Calculated properties

With r²SCAN, we obtain for a neutral Ge-on-Ni antisite (13-fold site) in Ni2Ge (P-62m) (27-atom cell) a density of states within about 0.4 eV of the Fermi level of 0.301 states/eV per atom. With HSE, we obtain for a neutral Ca vacancy defect in CaCoNiSi2 (I-4m2) (25-atom cell, from the pure elements) (remark: doubtful: it includes the strain energy of another functional's geometry) a formation energy of 3.38 eV. Calculations on Y2FeC2 (C2/m) with HSE yield a net magnetic moment of 0.40 μB/atom. Calculations on the (10-11) surface plane of SrRu2O6 (P-31m) (6.8 Å film) with HSEsol yield an ionization energy of 5.28 eV. With GGA-PBEsol, we obtain for Co at the Fe position in Hf2FeIn (P4/mmm) (25% Co) a lattice constant a of 3.021 Å, a lattice constant c of 7.923 Å, a mean distance from the doped site to its 8 nearest neighbours of 2.679 Å and a change in volume per atom of 0.176 %. Calculations on the (010) surface of NbCo2B2 (Cmc21) (14.2 Å film) with r²SCAN yield a work function of 4.40 eV. Calculations on Ca2PtO4 (Pbam) with vdW-DF-C09 yield a mean electron effective mass of 0.97 m_e. With r²SCAN, we obtain for a neutral Hf vacancy defect (13-fold site) in Hf5Bi4 (I4/m) (27-atom cell, Bi-rich) a formation energy of 1.00 eV. With WC, we obtain for the neutral N interstitial in Au8CuGe2 (C2/m) (33-atom cell) a density of states within about 0.4 eV of the Fermi level of 0.304 states/eV per atom. With GGA-PBEsol, we obtain for a neutral Si antisite on the Ge site in TaWGe2Si2 (P4/mmm) (24-atom cell) a density of states within about 0.4 eV of the Fermi level of 0.247 states/eV per atom. With GGA-PBEsol, we obtain for NbPd9Ag2 (P4/mmm) a density of states within about 0.4 eV of the Fermi level of 0.835 states/eV per atom. With MS-PBEl, we obtain for Cr7Se8 (C2/m) a density of states within about 0.4 eV of the Fermi level of 0.485 states/eV per atom, a spin polarisation near the Fermi level of 9.41 % and a largest spin moment on one atom of 3.445 μB. With DFT-LDA, we obtain for Sb at the Mo position in WMoS3Se (P-1) (1 in 4) (remark: doubtful) a net spin moment of the cell of 0.000 μB and a largest spin moment on one atom of 0.000 μB. Calculations on the (101) surface plane of MgSc5Ni4 (P4/mmm) (12.4 Å film) with GGA-PBEsol yield a surface energy of 1.77 J/m2. With GGA-PBEsol, we obtain for the (100) surface plane of SrRuRhP2 (I-4m2) (3.9 Å film) a surface energy of 1.52 J/m2. With GGA-PBEsol, we obtain for neutral interstitial P in ordered GaP0.625Sb0.375 (R3) (32-atom cell, from the pure elements) a formation energy of 1.82 eV. With TPSSh, we obtain for Al3GaSe2S2 (Cm) a calculated band gap of 2.16 eV. With HSE, we obtain for a neutral O vacancy defect in infinite-layer barium cuprate (32-atom cell, from the pure elements) (remark: doubtful: it includes the strain energy of another functional's geometry) a formation energy of 1.36 eV. Calculations on KBaSb (F-43m) with GGA-PBEsol (remark: doubtful) yield a hole mass (harmonic mean over directions) of 1.048 m_e. With r²SCAN, we obtain for Hg at the Al position in H6AlO4I (C2/c) (1 in 4) a net spin moment of the cell of 1 μB and a largest spin moment on one atom of 0.200 μB. With GGA-PBEsol, we obtain for hexagonal perovskite Ba5Nb4O15 a formation energy of -3.02 eV/atom. With r²SCAN+rVV10, we obtain for the (010) surface plane of Mg2CdZnO4 (Cm) (8.3 Å film) an ionization energy of 5.77 eV. With PET-OMat-S (machine-learned potential), we obtain for the (110) surface of Mg4Ag5Zn (P4/mmm) (6.9 Å film) a surface energy of 0.76 J/m2. With vdW-DF2, we obtain for the (001) surface of SnO2 (Pnma) (11.3 Å film) (remark: doubtful: it includes the strain energy of another functional's geometry) a surface energy of 0.63 J/m2. With GGA-PBEsol, we obtain for a neutral Y vacancy defect (14-fold site) in Y8Ru (P-62m) (27-atom cell, Y-rich) a formation energy of 2.64 eV. Calculations on YTi2Ru3 (P4/mmm) with MS-PBEl yield a density of states within about 0.2 eV of the Fermi level of 0.344 states/eV per atom. With HSE, we obtain for a neutral In-on-Te antisite (next to 1 Ga and 5 In) in In5Ga3Te8 (I4/mmm) (32-atom cell) a density of states within about 0.4 eV of the Fermi level of 0.350 states/eV per atom. With HISS+SOC, we obtain for Rh2In2Sn (P4/mbm) a calculated band gap of 0.00 eV. With HSE, we obtain for a neutral Hf vacancy in HfPd2In (P4/mmm) (32-atom cell, from the pure elements) (remark: doubtful: it includes the strain energy of another functional's geometry) a formation energy of 2.95 eV. Calculations on a neutral H interstitial in Zr2PdZn2 (P4/mbm) (30-atom cell, from the pure elements) with GGA-PBEsol yield a formation energy of -0.71 eV. Calculations on a neutral Al vacancy defect (site 4 of 4) in NbMoAg2Al4 (Pmm2) (32-atom cell) with r²SCAN yield a mean outward shift of the defect site's first shell of neighbours of -0.031 Å and a largest shift of a host atom of 0.278 Å. With GGA-PBEsol, we obtain for the (001) surface of RhGe (Pnma) (9.7 Å film) a work function of 4.61 eV.